- cell of 16 SrO formula units in the NaCl structure with 2 Ba substituting for Sr, one SQS supercell, lattice and ions fully relaxed: r2SCAN+rVV10 (remark: not checked against measurements) energy relative to 0.875 rock-salt SrO + 0.125 rock-salt BaO 26.4 meV per formula unit